Computed values

initial complex of GaF3 with SiH(CH3)3 on the gas-phase ligand-exchange pathway to GaHF2 + SiF(CH3)3, singlet state by ωB97X-D3(BJ) → Si–F distance (bond formed in the reaction) 3.24 Å, Mayer bond order of the Si–F bond formed in the reaction 0.02
cadmium telluride [#216], under uniaxial strain perpendicular to (100), in-plane lattice parameters fixed by RPBE (remark: past the first instability in r2SCAN) → true stress at 45% elongation 8.76 GPa, true stress at 48% elongation 8.76 GPa, true stress at 51% elongation 8.70 GPa, true stress at 54% elongation 8.58 GPa